First-principles data

According to r2SCAN, K2TlGaF6 (space group R-3, no. 148) has a field gradient Vzz (Ga) of -0.082 ×10²¹ V/m², a field gradient's asymmetry (Ga) of 0.00, a quadrupole coupling size (Ga) of 0.338 MHz, a highest NQR line (Ga) of 0.169 MHz, a field gradient Vzz (F) of 8.49 ×10²¹ V/m² and a field gradient's asymmetry (F) of 0.04.
At the r2SCAN+rVV10 level, K3SiTe3 (space group C2/m) shows a field gradient Vzz (Si) of -2.34 ×10²¹ V/m² and a field gradient's asymmetry (Si) of 0.03.
At the r2SCAN+rVV10 level, SrAu3Bi3 (space group P63/m, no. 176) shows a field gradient Vzz (Sr) of -1.57 ×10²¹ V/m², a field gradient's asymmetry (Sr) of 0.00, a quadrupole coupling size (Sr) of 11.6 MHz, a highest NQR line (Sr) of 1.93 MHz, a field gradient Vzz (Bi) of -43.3 ×10²¹ V/m² and a field gradient's asymmetry (Bi) of 0.59.
According to r2SCAN, Sr2ZnO2BrCl (space group I4mm, no. 107) has a field gradient Vzz (Zn) of 14.5 ×10²¹ V/m², a field gradient's asymmetry (Zn) of 0.00, a quadrupole coupling size (Zn) of 42.9 MHz, a highest NQR line (Zn) of 12.9 MHz, a field gradient Vzz (O) of 5.81 ×10²¹ V/m² and a field gradient's asymmetry (O) of 0.49.
According to r2SCAN, FeRh2 (space group P-3m1, no. 164) has a field gradient Vzz (Fe) of -2.52 ×10²¹ V/m², a field gradient's asymmetry (Fe) of 0.00, a field gradient Vzz (Rh) of -3.08 ×10²¹ V/m² and a field gradient's asymmetry (Rh) of 0.00.
At the r2SCAN level, ZrGa2 (space group I41/amd, no. 141) shows a field gradient Vzz (Zr) of -1.84 ×10²¹ V/m², a field gradient's asymmetry (Zr) of 0.63, a quadrupole coupling size (Zr) of 7.81 MHz and a highest NQR line (Zr) of 2.20 MHz.
At the r2SCAN+rVV10 level, Ba2MgSnS5 (space group Cmc21, no. 36) shows a field gradient Vzz (Mg) of 1.22 ×10²¹ V/m², a field gradient's asymmetry (Mg) of 0.15, a quadrupole coupling size (Mg) of 5.87 MHz, a highest NQR line (Mg) of 1.75 MHz, a field gradient Vzz (Sn) of -6.52 ×10²¹ V/m² and a field gradient's asymmetry (Sn) of 0.81.
At the r2SCAN level, BiScMoO6 (space group P-31c, no. 163) shows a field gradient Vzz (O) of 3.78 ×10²¹ V/m², a field gradient's asymmetry (O) of 0.07, a quadrupole coupling size (O) of 2.34 MHz and a highest NQR line (O) of 0.701 MHz.
At the r2SCAN level, W2Rh4Pt3 (space group C2/m, no. 12) shows a field gradient Vzz (W) of 5.78 ×10²¹ V/m² and a field gradient's asymmetry (W) of 0.34.
According to r2SCAN+rVV10, CuHPO3·2H2O (space group P21/c, no. 14) has a field gradient Vzz (Cu) of -17.8 ×10²¹ V/m², a field gradient's asymmetry (Cu) of 0.48, a quadrupole coupling size (Cu) of 94.7 MHz, a highest NQR line (Cu) of 49.1 MHz, a field gradient Vzz (P) of -2.16 ×10²¹ V/m² and a field gradient's asymmetry (P) of 0.33.
At the r2SCAN+U level, Mg3FeO4 (space group Fmmm, no. 69) shows a field gradient Vzz (Fe) of 19.1 ×10²¹ V/m² and a field gradient's asymmetry (Fe) of 0.21.
At the r2SCAN+rVV10 level, CsK4AuAs2 (space group P63/mmc, no. 194) shows a field gradient Vzz (Cs) of 6.24 ×10²¹ V/m², a field gradient's asymmetry (Cs) of 0.00, a quadrupole coupling size (Cs) of 0.517 MHz, a highest NQR line (Cs) of 0.111 MHz, a field gradient Vzz (As) of 8.71 ×10²¹ V/m² and a field gradient's asymmetry (As) of 0.00.
At the r2SCAN level, Nb2FeAl3 (space group P63/mmc) shows a field gradient Vzz (Al) of -1.24 ×10²¹ V/m², a field gradient's asymmetry (Al) of 0.01, a quadrupole coupling size (Al) of 4.38 MHz and a highest NQR line (Al) of 1.31 MHz.
At the r2SCAN+rVV10 level, RbAtF (space group I4/mmm, no. 139) shows a field gradient Vzz (F) of 3.25 ×10²¹ V/m² and a field gradient's asymmetry (F) of 0.00.
At the r2SCAN+rVV10 level, Ca3AtCl5 (space group Cmmm) shows a field gradient Vzz (At) of 34.6 ×10²¹ V/m² and a field gradient's asymmetry (At) of 0.64.
At the r2SCAN level, Ba2MgZn4In3 (space group P-4m2) shows a field gradient Vzz (Ba) of 3.97 ×10²¹ V/m², a field gradient's asymmetry (Ba) of 0.26, a quadrupole coupling size (Ba) of 22.6 MHz, a highest NQR line (Ba) of 11.4 MHz, a field gradient Vzz (Mg) of -0.07 ×10²¹ V/m² and a field gradient's asymmetry (Mg) of 0.00.
According to r2SCAN+rVV10, HgP2 (space group P63/mmc, no. 194) has a field gradient Vzz (P) of -5.80 ×10²¹ V/m² and a field gradient's asymmetry (P) of 0.00.
According to r2SCAN+rVV10, Ba3Pd2Bi4 (space group C2/m, no. 12) has a field gradient Vzz (Pd) of -7.70 ×10²¹ V/m², a field gradient's asymmetry (Pd) of 0.48, a quadrupole coupling size (Pd) of 123 MHz and a highest NQR line (Pd) of 35.4 MHz.
At the r2SCAN+U level, BaSrLaWO6 (space group P222, no. 16) shows a field gradient Vzz (La) of 4.73 ×10²¹ V/m², a field gradient's asymmetry (La) of 0.34, a quadrupole coupling size (La) of 23.5 MHz, a highest NQR line (La) of 4.99 MHz, a field gradient Vzz (W) of 14.9 ×10²¹ V/m² and a field gradient's asymmetry (W) of 0.61.
At the r2SCAN level, antiperovskite Mn3RhN shows a field gradient Vzz (N) of -0.07 ×10²¹ V/m², a field gradient's asymmetry (N) of 0.00, a quadrupole coupling size (N) of 0.035 MHz and a highest NQR line (N) of 0.026 MHz.
At the r2SCAN+rVV10 level, K2NpBr6 (space group P-31m, no. 162) shows a field gradient Vzz (K) of 0.74 ×10²¹ V/m², a field gradient's asymmetry (K) of 0.00, a quadrupole coupling size (K) of 1.08 MHz, a highest NQR line (K) of 0.540 MHz, a field gradient Vzz (Br) of 10.8 ×10²¹ V/m² and a field gradient's asymmetry (Br) of 0.10.
According to r2SCAN, Ba2Ru2P2N (space group C2/m, no. 12) has a field gradient Vzz (Ba) of -4.05 ×10²¹ V/m², a field gradient's asymmetry (Ba) of 0.84, a quadrupole coupling size (Ba) of 23.1 MHz, a highest NQR line (Ba) of 12.8 MHz, a field gradient Vzz (Ru) of -2.25 ×10²¹ V/m² and a field gradient's asymmetry (Ru) of 0.54.
At the r2SCAN+rVV10 level, BaCaAu4Bi2 (space group R-3m) shows a field gradient Vzz (Ba) of 0.03 ×10²¹ V/m², a field gradient Vzz (Ca) of 0.25 ×10²¹ V/m², a field gradient's asymmetry (Ca) of 0.00, a quadrupole coupling size (Ca) of 0.246 MHz, a highest NQR line (Ca) of 0.053 MHz and a field gradient Vzz (Bi) of -18.0 ×10²¹ V/m².
At the r2SCAN level, La3Fe2Al3 (space group C2/m, no. 12) shows a field gradient Vzz (Fe) of 7.89 ×10²¹ V/m² and a field gradient's asymmetry (Fe) of 0.78.
At the r2SCAN+U+rVV10 level, RbBiMnI6 (space group P312, no. 149) shows a field gradient Vzz (Rb) of -1.04 ×10²¹ V/m², a field gradient's asymmetry (Rb) of 0.00, a quadrupole coupling size (Rb) of 3.37 MHz, a highest NQR line (Rb) of 1.68 MHz, a field gradient Vzz (Bi) of -1.20 ×10²¹ V/m² and a field gradient's asymmetry (Bi) of 0.01.
According to r2SCAN, CeAgAl3 (space group I4mm, no. 107) has a field gradient Vzz (Ag) of -1.08 ×10²¹ V/m² and a field gradient's asymmetry (Ag) of 0.05.
According to r2SCAN, LaMnSi2 (space group Cmcm, no. 63) has a field gradient Vzz (La) of -0.75 ×10²¹ V/m², a field gradient's asymmetry (La) of 0.42, a quadrupole coupling size (La) of 3.74 MHz, a highest NQR line (La) of 0.787 MHz, a field gradient Vzz (Mn) of -1.06 ×10²¹ V/m² and a field gradient's asymmetry (Mn) of 0.10.
According to r2SCAN, Sr2CaZn6 (space group P6/mmm) has a field gradient Vzz (Sr) of -2.93 ×10²¹ V/m², a field gradient's asymmetry (Sr) of 0.00, a quadrupole coupling size (Sr) of 21.6 MHz, a highest NQR line (Sr) of 3.61 MHz, a field gradient Vzz (Ca) of -0.41 ×10²¹ V/m² and a field gradient's asymmetry (Ca) of 0.00.
According to r2SCAN, CaGeSi (space group P2/m, no. 10) has a field gradient Vzz (Ge) of -7.85 ×10²¹ V/m², a field gradient's asymmetry (Ge) of 0.36, a quadrupole coupling size (Ge) of 37.2 MHz, a highest NQR line (Ge) of 6.14 MHz, a field gradient Vzz (Si) of -3.23 ×10²¹ V/m² and a field gradient's asymmetry (Si) of 0.31.
According to r2SCAN, HfZr5In2 (space group Pbam, no. 55) has a field gradient Vzz (Hf) of -10.2 ×10²¹ V/m², a field gradient's asymmetry (Hf) of 0.00, a quadrupole coupling size (Hf) of 834 MHz, a highest NQR line (Hf) of 179 MHz, a field gradient Vzz (In) of -0.54 ×10²¹ V/m² and a field gradient's asymmetry (In) of 0.08.
According to r2SCAN, SrLaZn2 (space group P4/mmm, no. 123) has a field gradient Vzz (Sr) of 1.94 ×10²¹ V/m², a field gradient's asymmetry (Sr) of 0.00, a quadrupole coupling size (Sr) of 14.3 MHz, a highest NQR line (Sr) of 2.39 MHz, a field gradient Vzz (La) of -0.65 ×10²¹ V/m² and a field gradient's asymmetry (La) of 0.00.
At the r2SCAN level, Cs2NaRuF6 (space group Fm-3m, no. 225) shows a field gradient Vzz (Cs) of 1.72 ×10²¹ V/m², a field gradient's asymmetry (Cs) of 0.00, a quadrupole coupling size (Cs) of 0.142 MHz, a highest NQR line (Cs) of 0.031 MHz, a field gradient Vzz (Na) of -0.27 ×10²¹ V/m² and a field gradient's asymmetry (Na) of 0.00.